Calculated properties

Calculations on yttrium-site manganese in monoclinic YAl3N4 in Cm (atomically ordered alloy) with DD-RSH-CAM (remark: less sure for a partly filled d or f shell; the carriers may be the host's own; a charge may not be stable; this method missed its lab check) yield a transition level above valence band (+3/+1) of 0.44 eV and a transition level below conduction band (+3/+1) of 3.83 eV.
With HSE06, we obtain for In_Ga in free-standing monolayer GaS (remark: the defect holds the carrier little better than the perfect sheet does; such values missed their lab check) a transition level above valence band (+2/+1) of -0.72 eV, a transition level below conduction band (+2/+1) of 3.95 eV, a transition level relative to the vacuum level (+2/+1) of -7.49 eV, a transition level above valence band (+1/0) of -0.29 eV, a transition level below conduction band (+1/0) of 3.53 eV and a transition level relative to the vacuum level (+1/0) of -7.07 eV.
Calculations on Se_ad on free-standing ML GaSe with rev-vdW-DF2 (remark: such values missed their lab check) yield a transition level above valence band (+2/+1) of -0.72 eV, a transition level below conduction band (+2/+1) of 2.58 eV and a transition level relative to the vacuum level (+2/+1) of -6.74 eV.
With DD-RSH-CAM, we obtain for indium-site lanthanum in cubic indium sesquioxide (24d Wyckoff site with 6 oxygen neighbors, average site–O distance 2.19 Å) (remark: less sure for a partly filled d or f shell; a charge may not be stable; the host's gap may be too wide) a transition level above valence band (+1/0) of 1.21 eV and a transition level below conduction band (+1/0) of 2.47 eV.
Calculations on the hydrogen-boron pair (H_i–B_Mg) in B1 magnesia (most stable configuration of each charge state) with r²SCAN (remark: not checked against measurements) yield a transition level above valence band (+2/0) of 2.47 eV, a pressure coefficient of the transition level's height above the valence band (+2/0) of -8 meV/GPa and a pressure coefficient of the transition level's depth below the conduction band (+2/0) of 69 meV/GPa.
Calculations on oxygen-site fluorine in theta-aluminium oxide (most stable configuration of each charge state) with r²SCAN (remark: not checked against measurements) yield a transition level above valence band (+1/-1) of 5.29 eV, a pressure coefficient of the transition level's height above the valence band (+1/-1) of 17 meV/GPa and a pressure coefficient of the transition level's depth below the conduction band (+1/-1) of 28 meV/GPa.
With r²SCAN+rVV10, we obtain for Cu on S's site in free-standing monolayer 2H-WS2 (remark: such values missed their lab check) a transition level above valence band (+1/0) of 0.62 eV, a transition level below conduction band (+1/0) of 1.35 eV, a transition level relative to the vacuum level (+1/0) of -5.33 eV, a transition level above valence band (0/-1) of 1.71 eV, a transition level below conduction band (0/-1) of 0.27 eV and a transition level relative to the vacuum level (0/-1) of -4.25 eV.
Calculations on S_Sn in free-standing monolayer 1T-SnS2 with rev-vdW-DF2 (remark: one charge is never the lowest in HSE06 (negative U); such values missed their lab check) yield a transition level above valence band (+2/+1) of 0.02 eV, a transition level below conduction band (+2/+1) of 1.46 eV, a transition level relative to the vacuum level (+2/+1) of -6.92 eV, a transition level above valence band (+1/0) of -0.23 eV, a transition level below conduction band (+1/0) of 1.72 eV and a transition level relative to the vacuum level (+1/0) of -7.18 eV.